amorphous Si3N4 with 4.3 NH2 and 4.3 NH per nm², carrying the product of N-H* + MoCp2H2 → N-MoH2(C5H5)* + CpH, reaction MoH2(C5H5)* + H2 → MoH3* + CpH, surface cell area 1.16 nm² | rev-vdW-DF2//r²SCAN+rVV10 (remark: not checked against measurements; a lower path may exist; its edge-sharing tetrahedra may be unusually reactive; one patch of a glass that a learned potential made; the slab has a lower form) | ΔETS (vs. separated reactants): 0.38 eV
bare (0001) face of ruthenium, reaction Hf(MeCp)2Me2 → Hf(MeCp)2Me* + Me* (Hf(MeCp)2Me2 = dimethylbis(methylcyclopentadienyl)hafnium), surface cell area 1.57 nm² | r²SCAN+rVV10 (remark: this method missed its lab check on barriers; a higher saddle may lie on the way; a lower path may exist; the adsorbed molecule has a nearly broken bond) | activation energy Ea referenced to the adsorbed state: 0.40 eV
bare Cu(111), reaction Ru(EtCp)2 → Ru(EtCp)* + EtCp* (Ru(EtCp)2 = bis(ethylcyclopentadienyl)ruthenium) at a full inhibitor layer of butyltrihydroxysilane (bound by Si(nBu)(OH)3 → SiC4H11O3* + ½ H2; 5.4 per nm²), less one molecule per cell,, 1.48 nm² cell, gas at 10 Pa | transition-state theory on r²SCAN+rVV10 (remark: not checked against measurements; a surface atom is drawn up, over an unknown barrier; from a constrained structure, not a true saddle; the final products' energy is unknown; the inhibitors move aside, over an unknown barrier; the reference layer relaxed to a lower form; with estimated vibrations) | log10 of the net rate per site in s⁻¹ at 150 °C, ignoring competing reactions: -43.0 | log10 of the net rate per site in s⁻¹ at 250 °C, ignoring competing reactions: -34.9 | log10 of the net rate per site in s⁻¹ at 350 °C, ignoring competing reactions: -29.4
clean (100) surface of TiN, reaction [C6H6N]* + TiI4 → I* + [C6H6N]TiI3* at a full inhibitor layer of aniline (bound by aniline → C6H6N* + ½ H2; 4.5 per nm²), less one molecule per cell,, surface cell area 1.78 nm² | rev-vdW-DF2//r²SCAN+rVV10 (remark: not checked against measurements; a product has no bond to the surface, and might desorb; other bonds change too) | ΔEr for forming the adsorbed products from the non-interacting reactants: -0.52 eV
Si0.5Ge0.5(100), with OH on each dimer's Si and H on its Ge, on alternate sides of the row, reaction O-H* + Ru(tmm)(CO)3 → O-Ru(CO)3(tmm·H)* (Ru(tmm)(CO)3 = tricarbonyl(trimethylenemethane)ruthenium), 1.22 nm² cell, gas at 10 Pa | transition-state theory on HSE06-D3(BJ)//r²SCAN+rVV10 (remark: r2SCAN+rVV10 missed its lab check on sticking probabilities; a lower path may exist; one random arrangement of the alloy; the saddle covers only part of the step; the saddle may be that of another motion) | Arrhenius activation energy of the surface reaction starting from the adsorbed state at 250 °C: 1.05 eV | common logarithm of the forward reaction rate coefficient (per second, from the adsorbed state) at 250 °C: 1.9 | log10 of the rate constant of the reverse reaction in s⁻¹ at 250 °C: 2.9 | log10(forward TOF / s⁻¹) at 250 °C, without the back reaction: -6.1
rutile SnO2(110), hydroxylated (terminal OH: 4.7 nm⁻², bridging OH: 4.7 nm⁻²), reaction O-H* + HfCp(NMe2)3 → O-Hf(NMe2)3* + CpH (with further changes of bonds; HfCp(NMe2)3 = (cyclopentadienyl)tris(dimethylamido)hafnium), surface cell area 1.29 nm² | rev-vdW-DF2//r²SCAN+rVV10 (remark: not checked against measurements; other bonds change too; sensitive to the slab's thickness) | overall energy change of reaction from isolated reactants to isolated products: -1.38 eV
amorphous Al2O3 with 7.2 OH per nm², reaction O-H* + MoCl5 → O-MoCl4* + HCl at a full inhibitor layer of octylphosphonic acid (bound by OctPO3H2 → OctPO3H2*; 4.5 per nm²), less one molecule per cell,, 1.11 nm² cell | optB88-vdW//r²SCAN+rVV10 (remark: not checked against measurements; a product has no bond to the surface, and might desorb; a surface atom is drawn up, over an unknown barrier; one patch of a glass that a learned potential made; the reference layer relaxed to a lower form; the slab has a lower form) | overall energy change of reaction from isolated reactants to isolated products: -0.83 eV
bare (110) face of molybdenum, reaction C2H5* → C2H4 + H* at a full inhibitor layer of iodoethane (bound by EtI → C2H5* + I*; 2.6 per nm²), surface cell area 1.54 nm² | RPBE//r²SCAN+rVV10 (remark: r2SCAN+rVV10 missed its lab check on layers' densities and losses) | kinetic barrier: 0.34 eV | ΔE_rxn to the adsorbed products: 0.08 eV | E_rxn, separated final state: 0.25 eV | by-product desorption energy: 0.16 eV